DFT results

Compound  Symmetry  Case  Functional  Remark  Valence band maximum below the vacuum level [eV]  expt.
triclinic ordered ReSe0.5Te1.5  P-1, no. 2  two-dimensional crystal, thickness of 2 layers  DFT (LDA)  -  4.94  -
Fr2TlRhF6  Fm-3m  (110) surface, 9.8 Å film  DFT (r2SCAN)  -  5.04  -
CsAuC2  P4/mmm  (110) surface, 13.4 Å film  DFT (r2SCAN)  -  4.53  -
(100) ordered Cs$_{0.5}$Rb$_{0.5}$HCl$_2$ surface  I422, #97  14.3 Å thick film  HISS+SOC  -  8.21  -
(010) BiSeI surface  Pnma, #62  8.5 Å thick film  DFT-PBEsol  -  5.88  BiSeI (Pnma): ionisation energy 6.3 eV (approximate; BiOI contamination observed on sample surface)
(001) AgBS$_2$ surface  P2$_1$, #4  14.2 Å thick film  DFT (r2SCAN)  doubtful: this method may have relaxed the cell to another structure than the given one  5.45  -
(010) ordered Mg$_{0.5}$Hg$_{0.5}$S surface  Pna2$_1$, #33  4.1 Å thick film  hybrid DFT (HSE06)  -  6.80  -
(100) Pb$_7$S$_2$Se$_2$Te$_3$ surface  P-1, #2  8.9 Å thick film  DFT-PBEsol  -  4.60  -
AgCdInSe3  Cm  (010) surface, 4.3 Å film  DFT-PBEsol  -  5.41  -
(010) BiGaO$_3$ surface  Pmc2$_1$, #26  5.9 Å thick film  r2SCAN+rVV10  -  5.39  -
(010) BaAuSbTe$_3$ surface  P2$_1$/m, #11  4.4 Å thick film  DFT (r2SCAN)  -  4.69  -
(100) Ba$_2$MgAs$_2$ surface  Cmc2$_1$, #36  6.8 Å thick film  hybrid DFT (HSE06)  -  3.45  -
LiBaInCl6  P312  (11-20) surface, 13.1 Å film  BEEF-vdW  -  7.49  -
(11-20) ordered Ba$_{0.5}$Sr$_{0.5}$Se$_{0.5}$Te$_{0.5}$ surface  R3m, #160  7.0 Å thick film  PBEsol+D3(BJ)  -  3.72  -
ScBiSe3  P21/m  (010) surface, 7.9 Å film  HSEsol  -  6.14  -
Mg$_3$Hf$_2$TiN$_6$  -  (100) slab, slab thickness of about 13 Å, surface indexed in the ordered cell  DFT-PBEsol  -  4.01  -
Sr2ZnWO6  I4/m  (100) surface, 11.1 Å film  r2SCAN+D3(BJ)-ATM  -  5.82  -
In2HfCl2Br4  C2/m  (001) surface, 17.9 Å film  HISS+SOC  -  7.26  -
(11-20) RbScHgBr$_6$ surface  P312, #149  3.5 Å thick film  r2SCAN+D3(BJ)  -  7.07  -
Ba5Sb4  Cmce  (001) surface, 18.0 Å film  DFT-PBEsol  -  2.50  -
(110) monoclinic ZrO$_2$ surface  -  3.6 Å thick film  DFT-PBEsol  -  6.49  -
LaTl5S4  C2/m  (100) surface, 16.6 Å film  hybrid DFT (HSE06)  -  5.08  -
MgCuAs  -  (11-20) slab, roughly 8 angstroms thick, using the ordered phase's crystallographic axes, outermost magnesium atoms replaced by cadmium  DFT (r2SCAN)  -  4.76  -
InGeTe$_3$  P-31m, #162  2D sheet, 1 ML  PBEsol+D3(BJ)  -  5.29  -
Ag2AlBSe4  I-4  (100) surface, 8.6 Å film  DFT-PBEsol  -  5.46  -
(110) ordered NaCl$_{0.8}$Br$_{0.2}$ surface  C2/m, #12  7.6 Å thick film  hybrid DFT (HSE06)  -  7.31  -
InGa$_5$Te$_4$S$_2$  Cm, #8  2D sheet, 3-layer  r2SCAN+D4  doubtful  5.40  -
PtNiS$_4$  P2/m, #10  2D sheet, 1 ML  N12-SX  doubtful: this k-mesh is coarse for a metal  6.62  -
ordered K$_{0.5}$Na$_{0.5}$GeAs  -  (11-20) slab, about 8 Å thick, with lithium in place of the outermost sodium  HSE12s  doubtful: the cells may differ in a second way, such as a distortion that only some of them made, so their differences needn't come from the stated change  3.29  -
(11-20) ordered Cd$_{0.5}$Hg$_{0.5}$S surface  P3m1, #156  8.3 Å thick film  DFT (r2SCAN)  -  6.05  -
KSnH  Ama2  (100) surface, 11.7 Å film  DFT (LDA)  -  3.04  -
(010) K$_3$LaF$_6$ surface  C2/m, #12  6.7 Å thick film  DFT (r2SCAN)  -  7.48  -